Simulation summary

| Formula | Space group | Case | Method | Remark | Result |
|---|---|---|---|---|---|
| wurtzite aluminum nitride | - | Sb at the Al position (Sb_Al), charge -2 | hybrid DFT (HSE06) | from a small supercell, whose images affect the defect strongly | on-site force constant of Sb along the softest direction 15.1 eV/Å²; on-site force constant of Sb along the intermediate principal axis 15.8 eV/Å²; largest eigenvalue of the on-site force-constant matrix of Sb 16.3 eV/Å² |
| ZnInGaO₄ (indium gallium zinc oxide) | R3m | Sb at the Zn position (Sb_Zn), ordered model, charge +1 | hybrid DFT (HSE06) | its small supercell probably lowers the symmetry | on-site force constant of Sb along the softest direction 15.4 eV/Å²; on-site force constant of Sb along the intermediate principal axis 16.7 eV/Å²; largest eigenvalue of the on-site force-constant matrix of Sb 17.2 eV/Å² |
| zinc-blende AlP | F-43m | Sb on Al's site, charge +2 | DFT (PBEsol) | - | Sb self-force constant (same in all directions) 12.8 eV/Å² |